First-principles data

Crystal	Space group	Case	Functional	Remark	Result
tetragonal (P42/nmc) ZrO2 with Dy on 12.5% of the cation sites and compensating vacancies on 3.12% of the O sites	-	stress-free, one quasi-random Zr28Dy4O62 cell	r2SCAN meta-GGA	not checked against measurements	tr(ε∞)/3 4.94
the gas-phase dissociation OsO2 → OsO + O	-	-	B2GP-PLYP-D3(BJ)//ωB97X-D3(BJ)	not checked against measurements; a ground state's spin is unsure; lacks the spin-orbit correction	energy required to break the bond at T = 0 K 6.70 eV
the reaction Pt(CH3)3(Cp)* + H* → Pt(CH3)2(Cp)* + CH4* on Si-terminated PtSi(011) (axes b < a < c)	-	-	r²SCAN+rVV10//rev-vdW-DF2	the same calculation in rev-vdW-DF2 missed its lab check	reaction barrier referenced to the separately adsorbed reactants 1.12 eV
N on O's site in amorphous In-Ga-Zn oxide (In:Ga:Zn = 2:1:2)	-	at an O site originally bonded to Zn at 1.88 Å, Ga at 2.07 Å, In at 2.16 Å, In at 2.34 Å	HISS	a learned potential made the glass; not checked against measurements, and a related check on crystals missed; one site in one model	transition level ε(−/+) measured down from the CBM 1.09 eV; transition level ε(−/+) measured from the VBM 2.06 eV
zinc-blende SiGe	F-43m, cubic	N at the Si position, an ordered alloy, charge 0, spin 1/2, about Td symmetry, nucleus: N with 4 Ge at 2.11 to 2.13 Å, part of the defect, 2.11 Å from the atom with the most spin	r²SCAN on HSE06 geometries	in a test radical the isotropic part was over 25% off the all-electron value	isotropic part of the nitrogen-14 hyperfine tensor 211 MHz; dipolar hyperfine coupling T of ¹⁴N (A∥ = A_iso + 2T) 0.00 MHz
IGZO	R3m, rhombohedral	Mg at the In position, modeled as ordered, q = -1 defects at 1E20/cm³, no phonon scattering by electrons or holes	HSE06 (partly with r²SCAN force constants) + T-matrix and Boltzmann transport	the same calculation in r2SCAN missed its lab check on dopants that give free carriers; the real, disordered material conducts heat much less well	average defect scattering rate of 0.5 THz phonons from mass contrast alone 0.0087 ns⁻¹; average defect scattering rate of 1 THz phonons from mass contrast alone 0.13 ns⁻¹; average defect scattering rate of 1.5 THz phonons from mass contrast alone 0.64 ns⁻¹; average defect scattering rate of 2 THz phonons from mass contrast alone 1.5 ns⁻¹; average defect scattering rate of 3 THz phonons from mass contrast alone 12 ns⁻¹; average defect scattering rate of 4 THz phonons from mass contrast alone 27 ns⁻¹
amorphous In-Ga-Zn-O (In:Ga:Zn = 1:1:4)	-	O atom (neighbours Ga at 1.82 Å (which has 3 O), In at 2.07 Å (5 O), Zn at 2.11 Å (4 O); 4.0 Å from the defect) at an O vacancy holding one H (charge 0; as H on metal; the missing O was bonded to 2 Ga and 2 Zn; nearest metals Zn at 1.4 Å, Ga at 1.9 Å, Ga at 2.3 Å, Zn at 2.6 Å and Zn at 3.0 Å)	r2SCAN meta-GGA	not checked against measurements; a learned potential made the glass; this form is never the stable one in HSE06	¹⁷O isotropic hfcc -42.5 MHz; ¹⁷O hyperfine tensor eigenvalue closest to zero -19.3 MHz; principal ¹⁷O hyperfine coupling constant of intermediate magnitude -19.9 MHz; largest-magnitude ¹⁷O A-tensor principal component -88.3 MHz
baddeleyite-type hafnium dioxide	-	Os at the Hf position, total magnetization (μB): 2 for q = 0, 1 for q = -1	DD-r²SCAN	the host also self-traps holes; such values missed their lab check	Eem for hole capture at q = -1 (vertical, if radiative) 3.09 eV; vertical photoionization energy for hole emission from charge state 0 4.87 eV
scission of surface-bound BHOH into surface-bound BH and OH on Ru(0001)	-	-	r²SCAN+rVV10//rev-vdW-DF2	the same calculation in rev-vdW-DF2 missed its lab check; a bond is so stretched that an adsorbate may be little more than its pieces	reaction barrier measured from the adsorbed reactant 1.70 eV
O interstitial in amorphous In-Zn-O (In:Zn = 1:2)	-	charge 0, as a peroxide ion, with O bonded to Zn at 1.97 Å, Zn at 2.08 Å, and O bonded to In at 2.13 Å, In at 2.23 Å, Zn at 2.42 Å	r2SCAN meta-GGA	a learned potential made the glass	d(O–O) 1.492 angstrom; ω_max of the defect (harmonic, host fixed) 880 1/cm; Bader charge averaged over those O atoms -0.72 e
bare β-Si3N4 (0001) surface	-	Cl atom (bonded to Si, and to Si of the surface; Cl-Si 2.28 Å, Cl-surface Si 2.28 Å) of intact adsorbed SiCl4, adsorbed at an areal density of 0.67/nm²	PBEsol ΔSCF on r²SCAN+rVV10 geometries	its lab check passed, but had no case like this; the surface is metastable, as it has a lower form; at best metastable, as a reacted form is lower	Cl 2p3/2 XPS binding energy referred to the vacuum level of the surface before adsorption and calibrated to a single measured peak 206.09 eV
O₂Ge≡Ge• centre near the GeO2/Ge(001) interface, model 2	-	1.1 Å into the amorphous GeO2 from interface 1, total charge 0, reaction: Ge• + H2 → Ge-H + H	RPBE	one path at one site in one model; the products have a lower arrangement; not checked against measurements	reverse reaction barrier 0.04 eV; reaction energy 1.51 eV
originally adsorbate-free Ge(100) with buckled dimer rows in p(2×2) order, with 0.8 HCl nm⁻² added by adsorption	-	1.28 nm² surface cell	r²SCAN+rVV10	-	mean net atomic charge (Bader) before modification, surface Ge that gains 1 added Cl neighbors 0.10 e; mean net atomic charge (Bader) after modification, surface Ge with 1 added Cl neighbours 0.48 e; average initial length of the Ge–Ge back bonds left unbroken by the modification, for surface Ge atoms that bond to 1 added Cl 2.528 angstrom; mean Ge–Ge back-bond length after modification, intact back bonds of surface Ge bonded to 1 added Cl 2.475 angstrom
Cu (111), bare	-	reaction C2H5S* → C2H5* + S* at a full inhibitor layer of ethanethiol (bound by EtSH → C2H5S* + ½ H2; 6.1 per nm²), 1.48 nm² supercell	optB88-vdW//r²SCAN+rVV10	r2SCAN+rVV10 missed its lab check on layers' densities and losses; a higher saddle may lie on the way; a surface atom is also pulled from its site	kinetic barrier 1.04 eV
amorphous As2Se3	-	reaction As-Se + H2O → As-OH + H-Se of one molecule with one As-Se bond, at the bond with the lowest transition state found	PBE0-D3(BJ) on r²SCAN+rVV10 geometries	barely checked against measurements; a learned potential made the glass; probably about 0.2 eV too low, to judge by coupled cluster on molecules; the molecule may have easier ways to react	activation energy Ea from the lowest-energy pre-reaction state at the bond 0.71 eV
the aqueous reaction CH3C(O)OOH + H13FSi9 (SMILES F[Si]12[SiH2][SiH]3[SiH2][SiH]([SiH2][SiH]1[SiH2]3)[SiH2]2) → CH3COOH + H13FOSi9 (SMILES F[Si]12O[SiH2][SiH]3[SiH2][SiH]([SiH2][SiH]1[SiH2]3)[SiH2]2)	-	undissociated molecules at 1 mol/L in pure water, no explicit solvent	ωB97M-V/SMD//B3LYP-D4	checked against only a few measurements	Gibbs free energy change for the reaction at 25 °C -511.3 kJ mol⁻¹; electronic reaction energy ΔE -519.3 kJ mol⁻¹